compound; space group; case; theory; remark; result
an isolated pair of neutral Nb and Cs atoms; -; lowest electronic state found, relative to the separate atoms; scalar-relativistic ωB97M-V; not checked against measurements; "pair interaction energy at an interatomic distance of 0.8 Å 647.2 eV; pair interaction energy at an interatomic distance of 0.9 Å 417.1 eV; pair interaction energy at an interatomic distance of 1 Å 277.8 eV; pair interaction energy at an interatomic distance of 1.1 Å 187.9 eV; pair interaction energy at an interatomic distance of 1.2 Å 127.9 eV; pair interaction energy at an interatomic distance of 1.3 Å 88.13 eV"
Cu; Fm-3m; Mg-O pair (Mg on Cu's site and interstitial O), 108-site supercell; RPBE on rescaled r²SCAN geometries; not checked against measurements; binding energy of the lowest-energy configuration found (positive = attractive) 0.731 eV